With r²SCAN, we obtain for Ce3EuErN5 (P-1) a formation energy from the elements of -1.7 eV/atom. With r2SCAN+rVV10, we obtain for orthorhombic Ge2SiS6 (Fdd2, orthorhombic) a formation energy from the elements of -0.5 eV/atom. With r2SCAN+rVV10, we obtain for hexagonal YZr2Te3 (P-62m, hexagonal) a formation energy from the elements of -1.2 eV/atom. Calculations on monoclinic Zr4V3CrAs4 (Pm, monoclinic) with r²SCAN yield a formation energy from the elements of -0.9 eV/atom. Calculations on cubic Na2OsF7 (Fd-3m, cubic) with r2SCAN+rVV10 yield a formation energy from the elements of -2.5 eV/atom. With r²SCAN, we obtain for cubic NaMg3Fe2H12 (Pn-3m, cubic) a formation energy from the elements of -0.2 eV/atom. Calculations on hexagonal ordered NiSb0.5P0.5 (P-6m2, hexagonal) with r2SCAN+rVV10 yield a formation energy from the elements of -0.3 eV/atom. With r2SCAN+U, we obtain for orthorhombic PtAu2CrO6 (Cmmm, orthorhombic) a formation energy from the elements of -0.7 eV/atom. With r2SCAN+rVV10, we obtain for triclinic BiScO2 (P-1, triclinic) a formation energy from the elements of -2.6 eV/atom. Calculations on PdSi3 (Pmc21) (no spin) with r²SCAN yield a formation energy from the elements of -0.2 eV/atom. With r2SCAN+rVV10, we obtain for cubic Fr2KSb (F-43m, cubic) a formation energy from the elements of -0.5 eV/atom. With PBEsol, we obtain for monoclinic ZrMoGa3 (Pc, monoclinic) a formation energy from the elements of -0.3 eV/atom. With r²SCAN, we obtain for rhombohedral BaAlRhO4 (R-3, rhombohedral) a formation energy from the elements of -2.3 eV/atom. With r2SCAN+U+rVV10, we obtain for monoclinic NiCoScF7 (Cc, monoclinic) a formation energy from the elements of -3.1 eV/atom. With r²SCAN, we obtain for orthorhombic Y3CuTe5 (Cmcm, orthorhombic) a formation energy from the elements of -1.4 eV/atom. With r²SCAN, we obtain for monoclinic U3N5 (C2/c, monoclinic) a formation energy from the elements of -1.7 eV/atom. Calculations on orthorhombic CuSnSbS4 (Pnma, orthorhombic) with r2SCAN+rVV10 yield a formation energy from the elements of -0.4 eV/atom. Calculations on Fe2MnAl (Amm2) with r²SCAN yield a formation energy from the elements of -0.2 eV/atom. Calculations on triclinic CsKCoH3 (P-1, triclinic) with r²SCAN yield a formation energy from the elements of -0.1 eV/atom. With r2SCAN+rVV10, we obtain for monoclinic Nb2SiO7 (P2/c, monoclinic) a formation energy from the elements of -2.9 eV/atom. Calculations on triclinic Ge3WN4 (P1, triclinic) with r²SCAN yield a formation energy from the elements of -0.2 eV/atom. Calculations on monoclinic Ca3CSe (Cm, monoclinic) with r²SCAN yield a formation energy from the elements of -1.0 eV/atom. With r²SCAN, we obtain for monoclinic Zr2SbO6 (Cc, monoclinic) (spin-restricted) a formation energy from the elements of -3.0 eV/atom. Calculations on monoclinic Ca2La2O5 (C2/m, monoclinic) with r²SCAN yield a formation energy from the elements of -3.3 eV/atom. With r²SCAN, we obtain for tetragonal Ba5Fe8Co2As10 (I4/m, tetragonal) a formation energy from the elements of -0.7 eV/atom. Calculations on monoclinic trirutile CrTa2O6 with r2SCAN+U yield a formation energy from the elements of -2.9 eV/atom. Calculations on rhombohedral Bi2PoTeSe (R-3m, rhombohedral) with r2SCAN+rVV10 yield a formation energy from the elements of -0.3 eV/atom. With r²SCAN, we obtain for monoclinic Li8GeO3N2 (C2, monoclinic) a formation energy from the elements of -1.4 eV/atom. Calculations on orthorhombic Hf3P4 (Pnma, orthorhombic) with r2SCAN+rVV10 yield a formation energy from the elements of -1.1 eV/atom. With r2SCAN+rVV10, we obtain for monoclinic Be3Sb2P4 (P21/c, monoclinic) a formation energy from the elements of -0.2 eV/atom. Calculations on tetragonal Ta(CN2)N (P42/m, tetragonal) with r2SCAN+rVV10 yield a formation energy from the elements of -0.6 eV/atom. Calculations on trigonal Zr2SnSe6 (P-31m, trigonal) with r2SCAN+rVV10 yield a formation energy from the elements of -1.1 eV/atom.